Calculated properties

When the reaction Ru(dmbd)(CO)3 → Ru(dmbd)(CO)2* + CO (Ru(dmbd)(CO)3 = tricarbonyl(2,3-dimethylbutadiene)ruthenium) on hydroxylated monoclinic HfO₂(1̄11) surface with 2.3 terminal and 2.3 bridging OH groups per nm² (surface cell area 1.31 nm²) is calculated with r2SCAN+rVV10, the Ru–O separation at the saddle point for the bond that forms is 2.69 Å, the dTS(Ru–C) of the bond cleaved in the reaction is 2.79 Å, the lower bound on the imaginary frequency of the transition state is 116 cm-1 and the ΔE_ZPE of the transition state with respect to the isolated reactants is -0.03 eV.
When the reaction O-H* + Ru(dmbd)(CO)3 → O-Ru(CO)3(dmbd·H)* (Ru(dmbd)(CO)3 = tricarbonyl(2,3-dimethylbutadiene)ruthenium) on O-covered TiN(111) (1 ML O in the sites the next N layer would occupy), 1/3 of the O carrying H (surface cell area 0.93 nm²) is calculated with r2SCAN+rVV10 (remark: not checked against measurements), the adsorbed-product state energy with respect to the isolated reactants is -0.28 eV.
When SiH3(NSi2H6) adsorbed on a full inhibitor layer of aniline (bound by aniline → C6H6N* + ½ H2; 5.4 per nm²), less one molecule per cell, on bare copper(111) (in-plane cell area 1.48 nm², pressure of the gas 10 Pa) is calculated with transition-state theory on r2SCAN+rVV10 (remark: not checked against measurements; with estimated vibrations), the base-10 logarithm of the equilibrium fractional coverage of the intact adsorbate at 250 °C, without reactions is -9.7.
When the reaction O-H* + Ru(PhEt)(Et-chd) → O-Ru(Et-chd)(PhEt·H)* (Ru(PhEt)(Et-chd) = (1-ethyl-1,4-cyclohexadiene)(ethylbenzene)ruthenium) on hydroxylated α-cristobalite SiO₂(101) (4.9 single silanols/nm²) (in-plane cell area 1.63 nm², pressure of the gas 10 Pa) is calculated with transition-state theory on r2SCAN+rVV10 (remark: this method missed its lab check on sticking probabilities; a lower path may exist; the product can fall back, so it assumes a further step that takes 1 s; with estimated vibrations), the log10 of the net rate per site in s⁻¹ at 150 °C, for this reaction in the absence of competing ones is -13.6, the log10 of the net rate per site in s⁻¹ at 250 °C, for this reaction in the absence of competing ones is -14.0, the log10 of the net rate per site in s⁻¹ at 350 °C, for this reaction in the absence of competing ones is -14.2 and the log10 of the net rate per site in s⁻¹ at 450 °C, for this reaction in the absence of competing ones is -14.4.
When the reaction [C4H12O3Si]* + Ru(tmm)(CO)3 → [C4H12O3Si]Ru(tmm)(CO)2* + CO (Ru(tmm)(CO)3 = tricarbonyl(trimethylenemethane)ruthenium) at a full inhibitor layer of butyltrihydroxysilane (bound by Si(nBu)(OH)3 → SiC4H11O3* + ½ H2; 5.1 per nm²) on bare ruthenium(0001) (surface cell area 1.57 nm²) is calculated with r2SCAN+rVV10 (remark: not checked against measurements; from a constrained structure, not a true saddle), the ETS relative to the separated reactants is 4.34 eV and the activation barrier from the adsorbed state is 4.76 eV.
When the reaction [C4H9S]* + AlCl3 → Cl* + [C4H9S]AlCl2* at a full inhibitor layer of butanethiol (bound by BuSH → C4H9S* + ½ H2; 6.1 per nm²), less one molecule per cell, on bare tungsten(110) (in-plane cell area 1.48 nm², pressure of the gas 10 Pa) is calculated with transition-state theory on optB88-vdW//r2SCAN+rVV10 (remark: not checked against measurements; from a constrained structure, not a true saddle; other bonds change too; the reference layer relaxed to a lower form; the top may be a constrained point on the way into the layer; with estimated vibrations), the log10 of the net rate per site in s⁻¹ at 150 °C, for this reaction in the absence of competing ones is -0.3, the log10 of the net rate per site in s⁻¹ at 250 °C, for this reaction in the absence of competing ones is -0.6 and the log10 of the net rate per site in s⁻¹ at 350 °C, for this reaction in the absence of competing ones is -2.4.